compound & case & method & remark & result \\
\hline
InGaZnO$_{4}$ with an amorphous structure & In atom (bonded to 5 O; 3.65 Å from the defect) at an O vacancy (charge 0; the missing O was bonded to 1 In, 1 Ga and 2 Zn; nearest metals In at 1.7 Å, Zn at 1.9 Å, Zn at 2.1 Å, Ga at 2.6 Å and In at 3.3 Å) & r²SCAN & such values missed their lab check, which had only other elements; a learned potential made the glass & quadrupole coupling C_Q of ¹¹⁵In 172 MHz; field-gradient asymmetry η 0.76 \\
RuO$_{4}$/α-cristobalite SiO$_{2}$(101), single-silanol density 4.9 nm⁻² & molecular adsorbate, areal density 0.61 nm⁻² & r2SCAN+rVV10 & - & net Bader charge on the adsorbate -0.02 e; vacuum level shift on adsorption -0.07 eV \\
Ru (0001), bare & reaction Si(OH)(OtBu)3 → Si(OtBu)3* + OH* (Si(OH)(OtBu)3 = tris(tert-butoxy)(hydroxy)silane), in-plane cell area 1.01 nm², pressure of the gas 10 Pa & transition-state theory on rev-vdW-DF2//r2SCAN+rVV10 & this method missed its lab check on sticking probabilities; a lower path may exist; crowded by its periodic images; with estimated vibrations & log10 of the rate constant of the reaction from the adsorbed state in s⁻¹ (250 °C) 2.2 \\
hydroxylated m-HfO$_{2}$(-111) (2.3 nm⁻² terminal OH, 2.3 nm⁻² bridging OH) with 4.6 nm⁻² adsorbed HCl & removal of one surface atom as HfCl4(g), periodic surface cell, 1.31 nm² in area & rev-vdW-DF2//r2SCAN+rVV10 & not checked against measurements; an upper bound & removal energy (at the easiest site found, with any ligands taken from the surface) 5.76 eV \\
H-terminated Si(100)-(2×1), one H per dimer atom & etch step (*Si)2(*SiH)SiF + HF(g) + HF(g) → (*Si)2SiF2 + *SiH2 + HF(g) (HF breaking the Si-Si dimer bond, with a second HF as the proton's relay), periodic surface cell, 1.18 nm² in area & rev-vdW-DF2//r2SCAN+rVV10 & not checked against measurements; other bonds change too & reaction energy (from the separated reactants to the adsorbed products, before desorption) 0.09 eV \\